Calculations on Rh2Co4Ni (space group Imm2) (-2.4% biaxial strain in the (100) plane) with PBE yield a net magnetic moment μ of 1.10 μB/atom.